Simulation summary

With HSE, we obtain for SrMgSi in Pnma, orthorhombic (under uniaxial strain of +2% in the [100] direction) a computed electronic band gap of 0.44 eV.
Calculations on La₄O₃ in I4/mmm, tetragonal with MN15-L yield an electronic DOS in a window of about ±0.2 eV centered on the Fermi energy of 0.624 states/eV per atom.
With r²SCAN, we obtain for Cr₄BC in I422, tetragonal ((001) plane strained biaxially by -0.8%) a V/N of 8.9 Å3/atom.
Calculations on Rh₄CuAl₅ in P4/mmm, tetragonal ((001) plane strained biaxially by -1.2%) with HSE (remark: doubtful) yield an electronic DOS in a window of about ±0.2 eV centered on the Fermi energy of 0.149 states/eV per atom.
Calculations on Sr2TeI2 in R-3m with LDA yield a C13 of 16.01 GPa, a C33 of 31.42 GPa, a C44 of 11.88 GPa and a ν (Hill average) of 0.287.
Calculations on Ca₃Sc₂O₆ in I4/mmm, tetragonal with rigid-ion Morse (force field) yield a softest optical mode frequency at q = 0 (negative if unstable) of -126.6 cm^-1.
Calculations on GaCdBi₂ in Fm3̄m, cubic with GGA-PBEsol yield a V/N of 25.6 Å3/atom.
Calculations on CdBr₃ in C2, monoclinic with PET-OMat-S (machine-learned potential) (remark: doubtful: it relaxed to a cell whose proportions differ from the given one's by over 8%) yield a VRH shear modulus G of 1.66 GPa, a Young's modulus E in the Hill approximation of 4.03 GPa, a ν (Hill average) of 0.214, a vL (polycrystal) of 1.166 km/s, an aggregate shear-wave velocity VS of 0.703 km/s and a Debye temperature from elastic wave velocities of 65.76 K.
With GFN1-xTB (tight binding), we obtain for NbW₃S₃Se₅ in P3m1, trigonal ((0001) plane strained biaxially by -1%) (remark: doubtful: it relaxed to a cell whose proportions differ from the given one's by over 8%) an electronic DOS in a window of about ±0.4 eV centered on the Fermi energy of 0.407 states/eV per atom, an energy difference ΔE with respect to the unstrained lattice of 2.143 meV atom⁻¹ and an average in-plane stress (σxx + σyy)/2 (tensile > 0) of -1.997 GPa.
With SevenNet-l3i5 (machine-learned potential), we obtain for MnNiZn₂ in I4/mmm, tetragonal (at 3 GPa) a VRH shear modulus G of 42.40 GPa, a Young's modulus E in the Hill approximation of 116.5 GPa, a C11 of 199.1 GPa, a C12 of 141.2 GPa, a C13 of 140.7 GPa and a C33 of 158.5 GPa.
With HSE, we obtain for TiTaCr in Imma a computed electronic band gap of 0.00 eV.
Calculations on Cd₄SSeTe₂ in Pmm2, orthorhombic with GGA-PBEsol yield an a-axis length of 4.409 Å, a unit cell dimension b of 8.830 Å, a unit-cell parameter c of 6.200 Å, a ρ of 5.613 g/cc and a mean nearest-neighbour distance of 2.640 Å.